Calculations on AlCu (space group P-6m2) (+1.6% biaxial strain in the (0001) plane) with PBEsol+D3(BJ)-ATM yield a lowest optical phonon at the zone centre (negative if imaginary) of 188.8 cm⁻¹.